DFT results

r²SCAN run on Si at the Σ5 (001) twist boundary in face-centred cubic Al, on the Al site under the strongest compression, 1 solute/0.80 nm² (remark: this method missed its lab check) finished: energy of the segregated solute minus that of the solute on a substitutional site in bulk Al = -0.03 eV